Pb2ZrTiO6 in R3m, interstitial Pt; r2SCAN meta-GGA; net atomic charge of Pt from Bader analysis, defect charge state +5: 1.00 e; net atomic charge of Pt from Bader analysis, defect charge state +4: 0.91 e; net atomic charge of Pt from Bader analysis, defect charge state +3: 0.85 e; net atomic charge of Pt from Bader analysis, defect charge state +2: 0.72 e
zinc-blende gallium monophosphide in F-43m, no. 216, Pt-on-Ga substitution; r2SCAN meta-GGA (remark: this charge state isn't settled); net atomic charge of Pt from Bader analysis, defect charge state -1: -0.33 e
rutile magnesium difluoride in P4_2/mnm, no. 136, Pt interstitial; r2SCAN meta-GGA; net atomic charge of Pt from Bader analysis, defect charge state +4: 2.03 e; net atomic charge of Pt from Bader analysis, defect charge state +3: 1.64 e; net atomic charge of Pt from Bader analysis, defect charge state +2: 1.10 e; net atomic charge of Pt from Bader analysis, defect charge state +1: 0.54 e; net atomic charge of Pt from Bader analysis, defect charge state 0: -0.20 e; net atomic charge of Pt from Bader analysis, defect charge state -2: -1.49 e
Mg3CdTe4 in P-43m, no. 215, Pt-on-Cd substitution, ordered alloy; r2SCAN+rVV10 (remark: this charge state isn't settled); net atomic charge of Pt from Bader analysis, defect charge state +1: -0.22 e; net atomic charge of Pt from Bader analysis, defect charge state 0: -0.27 e
ferroelectric lithium metaniobate in R3c, no. 161, Pt interstitial; r2SCAN meta-GGA; net atomic charge of Pt from Bader analysis, defect charge state -2: -0.19 e